- tetragonal Cu2Sc2Sr3O5Se2 in I4/mmm, tetragonal, S at the Se position (SSe), 1 in every 4 substituted: optPBE-vdW (remark: doubtful: it includes the strain energy of another functional's geometry) substitution energy -0.38 eV
- tetragonal CrCu2Se4 in P-42m, tetragonal, Ga at the Cr position (GaCr), 1 in every 4 substituted: rev-vdW-DF2 substitution energy 1.60 eV
- tetragonal Ti3GeO8 in P-4m2, tetragonal, Nb at the Ti position (NbTi) (site 1 of 2), 1 in every 12 substituted: r²SCAN+D3(BJ)-ATM substitution energy 1.72 eV
- monoclinic ordered Cd0.875Zn0.125Se0.125Te0.875 in Cm, monoclinic, Sb at the Te position (SbTe) (site 3 of 7), 1 in every 21 substituted: mBEEF (remark: doubtful: it includes the strain energy of another functional's geometry) substitution energy 1.74 eV
- tetragonal NiMg7O8 in P4/mmm, tetragonal, In at the Mg position (InMg) (site 3 of 4), 1 in every 28 substituted: r²SCAN+rVV10 substitution energy 4.57 eV
- NiAs-type AlAs in P63/mmc, Zr substituting for Al, 1 in 18: HSE06 substitution energy -1.63 eV
- orthorhombic Cu2SrGeSe4 in Ama2, orthorhombic, Bi at the Ge position (BiGe), 1 in every 4 substituted: SG4 substitution energy 1.00 eV
- trigonal Sn2ZrS6 in P-31m, trigonal, I at the S position (IS), 1 in every 18 substituted: HSE06+D3(BJ) (remark: doubtful: it includes the strain energy of another functional's geometry) substitution energy 0.23 eV
- orthorhombic AuPd4W in Pmmm, orthorhombic, Ni at the Pd position (NiPd) (next to 4 Au, 7 Pd and 1 W), 1 in every 24 substituted: PBEsol substitution energy 0.42 eV
- cubic CdNi4Pr in F-43m, cubic, Hg at the Cd position (HgCd), 1 in every 4 substituted: r2SCAN (remark: doubtful: it includes the strain energy of another functional's geometry) substitution energy -0.30 eV
- YAgS2 in P2/m, Cd substituting for Ag, 1 in 8: vdW-DF3-opt2 (remark: doubtful: it includes the strain energy of another functional's geometry) substitution energy 0.57 eV
- β-Mo2HfO8, W at the Mo position (WMo), 1 in every 8 substituted: PBEsol (remark: doubtful: the cell isn't fully relaxed) substitution energy -0.68 eV
- tetragonal Ni2PtFe9 in P4/mmm, tetragonal, Cu at the Fe position (CuFe) (next to 8 Fe), 1 in every 18 substituted: PBEsol substitution energy 0.34 eV
- tetragonal AlSc2Si2 in P4/mbm, tetragonal, Cd at the Al position (CdAl), 1 in every 6 substituted: MS-B86bl (remark: doubtful: it includes the strain energy of another functional's geometry) substitution energy 0.38 eV
- tetragonal V5Se4 in I4/m, tetragonal, Ag at the vanadium position (Ag_V) (12-fold site), 1 in every 15 substituted: PET-OMat-S (machine-learned potential) substitution energy 2.19 eV
- rhombohedral InIr3B in R-3m, rhombohedral, Tl at the In position (TlIn), 1 in every 7 substituted: PBEsol substitution energy 1.35 eV
- chalcopyrite GaCuSe2, Zn at the Cu position (ZnCu), 1 in every 10 substituted: PET-MAD-S 1.6+D3(BJ) (machine-learned potential) substitution energy -0.49 eV
- trigonal V2Hf3Se9Te in P3m1, trigonal, Nb at the vanadium position (Nb_V) (next to 6 Se), 1 in every 6 substituted: r²SCAN+D3(BJ) substitution energy -0.74 eV
- orthorhombic Si4C3Ge in Amm2, orthorhombic, P at the Ge position (PGe), 1 in every 4 substituted: MS2 (remark: doubtful: it includes the strain energy of another functional's geometry) substitution energy -1.84 eV
- cubic W4NbZr in F-43m, cubic, Hf at the Zr position (HfZr), 1 in every 4 substituted: MS1 (remark: doubtful: it includes the strain energy of another functional's geometry) substitution energy -0.05 eV
- zinc blende GaN, Sb at the Ga position (SbGa), 1 in every 16 substituted: r2SCAN (remark: doubtful) substitution energy 5.03 eV
- tetragonal AlNi4PdP in P4/mmm, tetragonal, Ga at the Al position (GaAl), 1 in every 4 substituted: HSE06 substitution energy 0.62 eV
- SrAl2Te4 in Cccm, Ge substituting for Al, 1 in 8: BEEF-vdW (remark: doubtful: it includes the strain energy of another functional's geometry) substitution energy 1.40 eV
- IrO2 in P42/mnm, Y substituting for Ir, 1 in 8: PET-OMat-S (machine-learned potential) substitution energy -5.94 eV